Calculated properties

Task: estimate the LDA result for rhombohedral KOCN (R3m) (window: 120 400).
Answer: position of the strongest Raman peak between 120 and 400 cm⁻¹ 136 1/cm, scattering efficiency S of the strongest band at Raman shifts from 120 to 400 cm⁻¹ 217.2 10⁻⁹ per cm and steradian, total Raman scattering efficiency in the 120–400 cm⁻¹ range (excluding LO modes) 248.1 10⁻⁹ per cm and steradian, contribution of the strongest Raman mode between 120 and 400 cm⁻¹ to the total peak area above 50 cm⁻¹ (without longitudinal optical modes) 70 % and highest Γ-point phonon frequency without LO–TO splitting 2239 1/cm

Task: estimate the r²SCAN+rVV10 result for triclinic Sb3AsO6 (P-1) (window: 120 400).
Answer: position of the strongest Raman peak between 120 and 400 cm⁻¹ 283 1/cm, scattering efficiency S of the strongest band at Raman shifts from 120 to 400 cm⁻¹ 783.2 10⁻⁹ per cm and steradian, total Raman scattering efficiency in the 120–400 cm⁻¹ range (excluding LO modes) 1529.8 10⁻⁹ per cm and steradian, peak area of the strongest Raman mode in the 120–400 cm⁻¹ region normalized to the area of the entire spectrum 28 % and highest Γ-point phonon frequency without LO–TO splitting 815 1/cm

Q: What does r2SCAN give for rhombohedral KIO3 (R3m) (remark: with a line 88% as strong at 288 cm⁻¹)?
A: The position of the strongest Raman peak between 120 and 400 cm⁻¹ is 161 1/cm.

Task: estimate the r2SCAN result for Ca2(CO3)F2 (Pbcn) (window: 120 400).
Answer: position of the strongest Raman peak between 120 and 400 cm⁻¹ 125 1/cm, scattering efficiency S of the strongest band at Raman shifts from 120 to 400 cm⁻¹ 14.8 10⁻⁹ per cm and steradian, total Raman scattering efficiency in the 120–400 cm⁻¹ range (excluding LO modes) 84.1 10⁻⁹ per cm and steradian, peak area of the strongest Raman mode in the 120–400 cm⁻¹ region normalized to the area of the entire spectrum 13 % and highest Γ-point phonon frequency without LO–TO splitting 1533 1/cm